At the r2SCAN with HSE06 band edges level, Ni on Cu's site in Sr4Cu2O7 (P21/c) (remark: further charges may be stable) shows a no. of unpaired electrons for defect charge 0 of 1.
According to r2SCAN with HSE06 band edges, a S_Sn center in olivine-type SnMg2S4 has a no. of unpaired electrons for defect charge +2 of 0.00, a no. of unpaired electrons for defect charge 0 of 0.00, a no. of unpaired electrons for defect charge -1 of 1 and a no. of unpaired electrons for defect charge -2 of 0.00.
According to r2SCAN+rVV10 with HSE06 band edges, a Va_Ga center in Ga4GeSb2Te (I-42m) has a no. of unpaired electrons for defect charge 0 of 1, a no. of unpaired electrons for defect charge -1 of 0.00, a no. of unpaired electrons for defect charge -2 of 1 and a no. of unpaired electrons for defect charge -3 of 0.00.
According to r2SCAN with HSE06 band edges, Ce substituting for Bi in Sr2Bi2O5 (#11) (crystallographic site 2e, x/a = 0.62, y/b = 0.25, z/c = 0.04) (remark: further charges may be stable) has a no. of unpaired electrons for defect charge +1 of 0.00 and a no. of unpaired electrons for defect charge 0 of 1.
At the r2SCAN with HSE06 band edges level, Nb on Ti's site in Ca2ZrTiSi2O10 (P-1) shows a no. of unpaired electrons for defect charge +1 of 0.00 and a no. of unpaired electrons for defect charge 0 of 1.
According to r2SCAN with HSE06 band edges, Ni on Zn's site in ZnAl2GeN4 (I-42m) (remark: further charges may be stable) has a no. of unpaired electrons for defect charge +1 of 3, a no. of unpaired electrons for defect charge 0 of 2 and a no. of unpaired electrons for defect charge -1 of 1.
At the r2SCAN with HSE06 band edges level, an O_F center in La3Ba4F17 (P1) (site 1a at 0.06 0.29 0.96) shows a no. of unpaired electrons for defect charge +1 of 0.00, a no. of unpaired electrons for defect charge 0 of 1 and a no. of unpaired electrons for defect charge -1 of 0.00.
According to r2SCAN with HSE06 band edges, a Ba_C center in 4H-carborundum (site 2b at 1/3 2/3 0.44) (remark: further charges may be stable) has a no. of unpaired electrons for defect charge +3 of 1, a no. of unpaired electrons for defect charge +2 of 2, a no. of unpaired electrons for defect charge 0 of 2, a no. of unpaired electrons for defect charge -1 of 1 and a no. of unpaired electrons for defect charge -2 of 0.00.
According to r2SCAN with HSE06 band edges, a S_F center in CuCaSF (P4/nmm) (remark: further charges may be stable) has a no. of unpaired electrons for defect charge 0 of 1 and a no. of unpaired electrons for defect charge -1 of 0.00.
According to r2SCAN with HSE06 band edges, a S_Ga center in zinc gallium sulfide (ZnGa2S4) (P-42m) has a no. of unpaired electrons for defect charge +3 of 0.00, a no. of unpaired electrons for defect charge +2 of 1, a no. of unpaired electrons for defect charge 0 of 1, a no. of unpaired electrons for defect charge -1 of 0.00 and a no. of unpaired electrons for defect charge -3 of 0.00.
At the r2SCAN+rVV10 with HSE06 band edges level, Te on Zn's site in HgZnTe2 (P-4m2) (remark: further charges may be stable) shows a no. of unpaired electrons for defect charge +2 of 0.00, a no. of unpaired electrons for defect charge +1 of 1 and a no. of unpaired electrons for defect charge 0 of 0.00.
At the r2SCAN with HSE06 band edges level, a Ni_Zn center in GaZnON (Pca21) (remark: further charges may be stable) shows a no. of unpaired electrons for defect charge +1 of 3 and a no. of unpaired electrons for defect charge 0 of 2.